a collision-limit estimate on ωB97M(2)//PBE0-D3(BJ) gives the gas-phase reaction AlMe3(CO) → AlMe3 + CO (remark: not checked against measurements; at the collision or kT/h limit) a log10 of an upper bound on the high-pressure rate constant in s⁻¹ at 200 °C of 13.0. a collision-limit estimate on CCSD(T)//PBE0-D3(BJ) gives the gas-phase reaction GaMe2 → GaMe + Me (remark: not checked against measurements) a log10 of an upper bound on the high-pressure rate constant in s⁻¹ at 200 °C of 2.4, a log10 of an upper bound on the high-pressure rate constant in s⁻¹ at 300 °C of 5.0 and a log10 of an upper bound on the high-pressure rate constant in s⁻¹ at 400 °C of 6.7. a collision-limit estimate on ωB97M(2)//PBE0-D3(BJ) gives the gas-phase reaction TiCp2Me2 → TiCpMe2 + Cp (remark: not checked against measurements) a log10 of an upper bound on the high-pressure rate constant in s⁻¹ at 200 °C of -15.7, a log10 of an upper bound on the high-pressure rate constant in s⁻¹ at 300 °C of -9.1 and a log10 of an upper bound on the high-pressure rate constant in s⁻¹ at 400 °C of -4.5. a collision-limit estimate on PBE0-D3(BJ) gives the gas-phase reaction YCp2(OMe) → YCp2 + OMe (remark: not checked against measurements) a log10 of an upper bound on the high-pressure rate constant in s⁻¹ at 200 °C of -32.3, a log10 of an upper bound on the high-pressure rate constant in s⁻¹ at 300 °C of -23.5 and a log10 of an upper bound on the high-pressure rate constant in s⁻¹ at 400 °C of -17.3. a collision-limit estimate on ωB97M-V//PBE0-D3(BJ) predicts that the gas-phase reaction TaO(NH2)3 → TaO(NH2)2 + NH2 (remark: not checked against measurements; a structure keeps a stray imaginary mode) has a log10 of an upper bound on the high-pressure rate constant in s⁻¹ at 200 °C of -28.9, a log10 of an upper bound on the high-pressure rate constant in s⁻¹ at 300 °C of -20.8 and a log10 of an upper bound on the high-pressure rate constant in s⁻¹ at 400 °C of -15.1. a collision-limit estimate on ωB97M(2)//PBE0-D3(BJ) predicts that the gas-phase reaction SiH3(OEt) → SiH3 + OEt (remark: not checked against measurements) has a log10 of an upper bound on the high-pressure rate constant in s⁻¹ at 200 °C of -32.0, a log10 of an upper bound on the high-pressure rate constant in s⁻¹ at 300 °C of -23.1 and a log10 of an upper bound on the high-pressure rate constant in s⁻¹ at 400 °C of -16.8. a collision-limit estimate on CCSD(T)//PBE0-D3(BJ) predicts that the gas-phase reaction MoCl5(OSiMe3) → MoCl5 + OSiMe3 (remark: not checked against measurements) has a log10 of an upper bound on the high-pressure rate constant in s⁻¹ at 200 °C of -8.7, a log10 of an upper bound on the high-pressure rate constant in s⁻¹ at 300 °C of -3.7 and a log10 of an upper bound on the high-pressure rate constant in s⁻¹ at 400 °C of -0.2. a collision-limit estimate on PBE0-D3(BJ) predicts that the gas-phase reaction ZrBr → Zr + Br (remark: not checked against measurements; spin-orbit coupling is treated only roughly; a ground state's spin is unsure) has a log10 of an upper bound on the high-pressure rate constant in s⁻¹ at 200 °C of -32.3, a log10 of an upper bound on the high-pressure rate constant in s⁻¹ at 300 °C of -24.1 and a log10 of an upper bound on the high-pressure rate constant in s⁻¹ at 400 °C of -18.4. a collision-limit estimate on PBE0-D3(BJ) predicts that the gas-phase reaction InCl2(NEtMe) → InCl(NEtMe) + Cl (remark: not checked against measurements) has a log10 of an upper bound on the high-pressure rate constant in s⁻¹ at 200 °C of -21.3, a log10 of an upper bound on the high-pressure rate constant in s⁻¹ at 300 °C of -14.4 and a log10 of an upper bound on the high-pressure rate constant in s⁻¹ at 400 °C of -9.6. a collision-limit estimate on ωB97M-V//PBE0-D3(BJ) predicts that the gas-phase reaction BEt2 → BEt + Et (remark: not checked against measurements) has a log10 of an upper bound on the high-pressure rate constant in s⁻¹ at 200 °C of -13.5, a log10 of an upper bound on the high-pressure rate constant in s⁻¹ at 300 °C of -7.7 and a log10 of an upper bound on the high-pressure rate constant in s⁻¹ at 400 °C of -3.7. a collision-limit estimate on ωB97M-V//PBE0-D3(BJ) gives the gas-phase reaction [LiBr]2 → 2 LiBr (remark: not checked against measurements) a log10 of an upper bound on the high-pressure rate constant in s⁻¹ at 200 °C of -5.5, a log10 of an upper bound on the high-pressure rate constant in s⁻¹ at 300 °C of -1.7 and a log10 of an upper bound on the high-pressure rate constant in s⁻¹ at 400 °C of 0.9. a collision-limit estimate on ωB97M-V//PBE0-D3(BJ) gives the gas-phase reaction SiF3(acac) → SiF2(acac) + F (acac: acetylacetonato) (remark: not checked against measurements) a log10 of an upper bound on the high-pressure rate constant in s⁻¹ at 200 °C of -37.3, a log10 of an upper bound on the high-pressure rate constant in s⁻¹ at 300 °C of -27.8 and a log10 of an upper bound on the high-pressure rate constant in s⁻¹ at 400 °C of -21.1. a collision-limit estimate on PBE0-D3(BJ) predicts that the gas-phase reaction P(SiH3)Cl2 → PCl2 + SiH3 (remark: not checked against measurements) has a log10 of an upper bound on the high-pressure rate constant in s⁻¹ at 200 °C of -8.8, a log10 of an upper bound on the high-pressure rate constant in s⁻¹ at 300 °C of -4.2 and a log10 of an upper bound on the high-pressure rate constant in s⁻¹ at 400 °C of -0.9. a collision-limit estimate on ωB97M(2)//PBE0-D3(BJ) gives the gas-phase reaction WBr5 → WBr4 + Br (remark: not checked against measurements; spin-orbit coupling is treated only roughly) a log10 of an upper bound on the high-pressure rate constant in s⁻¹ at 200 °C of -5.8, a log10 of an upper bound on the high-pressure rate constant in s⁻¹ at 300 °C of -2.0 and a log10 of an upper bound on the high-pressure rate constant in s⁻¹ at 400 °C of 0.7. a collision-limit estimate on ωB97M-V//PBE0-D3(BJ) gives the gas-phase reaction Sn(iBu)Cl3 → SnCl3 + iBu (remark: not checked against measurements) a log10 of an upper bound on the high-pressure rate constant in s⁻¹ at 200 °C of -11.1, a log10 of an upper bound on the high-pressure rate constant in s⁻¹ at 300 °C of -5.6 and a log10 of an upper bound on the high-pressure rate constant in s⁻¹ at 400 °C of -1.8. a collision-limit estimate on CCSD(T)//PBE0-D3(BJ) gives the gas-phase reaction InCl3(PMe3) → InCl3 + PMe3 (remark: not checked against measurements) a log10 of an upper bound on the high-pressure rate constant in s⁻¹ at 200 °C of 2.3, a log10 of an upper bound on the high-pressure rate constant in s⁻¹ at 300 °C of 5.1 and a log10 of an upper bound on the high-pressure rate constant in s⁻¹ at 400 °C of 7.0. a collision-limit estimate on CCSD(T)//PBE0-D3(BJ) gives the gas-phase reaction HfF2 → HfF + F (remark: not checked against measurements; spin-orbit coupling is treated only roughly) a log10 of an upper bound on the high-pressure rate constant in s⁻¹ at 200 °C of -57.4, a log10 of an upper bound on the high-pressure rate constant in s⁻¹ at 300 °C of -44.6 and a log10 of an upper bound on the high-pressure rate constant in s⁻¹ at 400 °C of -35.5. a collision-limit estimate on r2SCAN-D4//PBE0-D3(BJ) gives the gas-phase reaction AlMeCl2(NMe3) → AlMeCl2 + NMe3 (remark: not checked against measurements) a log10 of an upper bound on the high-pressure rate constant in s⁻¹ at 200 °C of 1.9, a log10 of an upper bound on the high-pressure rate constant in s⁻¹ at 300 °C of 4.8 and a log10 of an upper bound on the high-pressure rate constant in s⁻¹ at 400 °C of 6.8. a collision-limit estimate on ωB97M-V//PBE0-D3(BJ) predicts that the gas-phase reaction Cu(NEtMe) → Cu + NEtMe (remark: not checked against measurements) has a log10 of an upper bound on the high-pressure rate constant in s⁻¹ at 200 °C of -4.3, a log10 of an upper bound on the high-pressure rate constant in s⁻¹ at 300 °C of -0.7 and a log10 of an upper bound on the high-pressure rate constant in s⁻¹ at 400 °C of 1.8. a collision-limit estimate on PBE0-D3(BJ) gives the gas-phase reaction XeF2 → XeF + F (remark: not checked against measurements) a log10 of an upper bound on the high-pressure rate constant in s⁻¹ at 200 °C of -7.5, a log10 of an upper bound on the high-pressure rate constant in s⁻¹ at 300 °C of -3.1 and a log10 of an upper bound on the high-pressure rate constant in s⁻¹ at 400 °C of 0.0. a collision-limit estimate on CCSD(T)//PBE0-D3(BJ) gives the gas-phase reaction BCl2(NEt2) → BCl(NEt2) + Cl (remark: not checked against measurements) a log10 of an upper bound on the high-pressure rate constant in s⁻¹ at 200 °C of -37.2, a log10 of an upper bound on the high-pressure rate constant in s⁻¹ at 300 °C of -27.6 and a log10 of an upper bound on the high-pressure rate constant in s⁻¹ at 400 °C of -20.9. a collision-limit estimate on PBE0-D3(BJ) predicts that the gas-phase reaction Pt(OAc)2 → Pt(OAc) + OAc (remark: not checked against measurements) has a log10 of an upper bound on the high-pressure rate constant in s⁻¹ at 200 °C of -28.0, a log10 of an upper bound on the high-pressure rate constant in s⁻¹ at 300 °C of -19.4 and a log10 of an upper bound on the high-pressure rate constant in s⁻¹ at 400 °C of -13.3. a collision-limit estimate on ωB97M(2)//PBE0-D3(BJ) gives the gas-phase reaction AlH2(NHtBu) → AlH2 + NHtBu (remark: not checked against measurements) a log10 of an upper bound on the high-pressure rate constant in s⁻¹ at 200 °C of -28.8, a log10 of an upper bound on the high-pressure rate constant in s⁻¹ at 300 °C of -20.4 and a log10 of an upper bound on the high-pressure rate constant in s⁻¹ at 400 °C of -14.6. a collision-limit estimate on ωB97M(2)//PBE0-D3(BJ) gives the gas-phase reaction W(NtBu)2Et2 → W(NtBu)2Et + Et (remark: not checked against measurements) a log10 of an upper bound on the high-pressure rate constant in s⁻¹ at 200 °C of -14.9, a log10 of an upper bound on the high-pressure rate constant in s⁻¹ at 300 °C of -8.7 and a log10 of an upper bound on the high-pressure rate constant in s⁻¹ at 400 °C of -4.4. a collision-limit estimate on ωB97M-V//PBE0-D3(BJ) predicts that the gas-phase reaction SiMe3(NH2) → SiMe2(NH2) + Me (remark: not checked against measurements) has a log10 of an upper bound on the high-pressure rate constant in s⁻¹ at 200 °C of -24.6, a log10 of an upper bound on the high-pressure rate constant in s⁻¹ at 300 °C of -17.1 and a log10 of an upper bound on the high-pressure rate constant in s⁻¹ at 400 °C of -11.9. a collision-limit estimate on CCSD(T)//PBE0-D3(BJ) predicts that the gas-phase reaction SnEt4 → SnEt3 + Et (remark: not checked against measurements) has a log10 of an upper bound on the high-pressure rate constant in s⁻¹ at 200 °C of -10.0, a log10 of an upper bound on the high-pressure rate constant in s⁻¹ at 300 °C of -4.7 and a log10 of an upper bound on the high-pressure rate constant in s⁻¹ at 400 °C of -1.0. a collision-limit estimate on CCSD(T)//PBE0-D3(BJ) gives the gas-phase reaction NBr3 → NBr2 + Br (remark: not checked against measurements) a log10 of an upper bound on the high-pressure rate constant in s⁻¹ at 200 °C of 4.0, a log10 of an upper bound on the high-pressure rate constant in s⁻¹ at 300 °C of 6.3 and a log10 of an upper bound on the high-pressure rate constant in s⁻¹ at 400 °C of 7.8. a collision-limit estimate on ωB97M(2)//PBE0-D3(BJ) predicts that the gas-phase reaction GaHBr2 → GaBr2 + H (remark: not checked against measurements) has a log10 of an upper bound on the high-pressure rate constant in s⁻¹ at 200 °C of -18.4, a log10 of an upper bound on the high-pressure rate constant in s⁻¹ at 300 °C of -12.3 and a log10 of an upper bound on the high-pressure rate constant in s⁻¹ at 400 °C of -8.0. a collision-limit estimate on r2SCAN-D4//PBE0-D3(BJ) gives the gas-phase reaction AlEt3(py) → AlEt3 + pyridine (py: pyridine) (remark: not checked against measurements) a log10 of an upper bound on the high-pressure rate constant in s⁻¹ at 200 °C of 5.7, a log10 of an upper bound on the high-pressure rate constant in s⁻¹ at 300 °C of 7.9 and a log10 of an upper bound on the high-pressure rate constant in s⁻¹ at 400 °C of 9.5. a collision-limit estimate on r2SCAN-D4//PBE0-D3(BJ) predicts that the gas-phase reaction InH2(NHMe) → InH2 + NHMe (remark: not checked against measurements) has a log10 of an upper bound on the high-pressure rate constant in s⁻¹ at 200 °C of -11.4, a log10 of an upper bound on the high-pressure rate constant in s⁻¹ at 300 °C of -6.3 and a log10 of an upper bound on the high-pressure rate constant in s⁻¹ at 400 °C of -2.7. a collision-limit estimate on ωB97M(2)//PBE0-D3(BJ) predicts that the gas-phase reaction SiF(OMe)3 → Si(OMe)3 + F (remark: not checked against measurements) has a log10 of an upper bound on the high-pressure rate constant in s⁻¹ at 200 °C of -57.5, a log10 of an upper bound on the high-pressure rate constant in s⁻¹ at 300 °C of -44.4 and a log10 of an upper bound on the high-pressure rate constant in s⁻¹ at 400 °C of -35.2. a collision-limit estimate on ωB97M-V//PBE0-D3(BJ) gives the gas-phase reaction AlH2F → AlH2 + F (remark: not checked against measurements) a log10 of an upper bound on the high-pressure rate constant in s⁻¹ at 200 °C of -56.4, a log10 of an upper bound on the high-pressure rate constant in s⁻¹ at 300 °C of -43.6 and a log10 of an upper bound on the high-pressure rate constant in s⁻¹ at 400 °C of -34.6.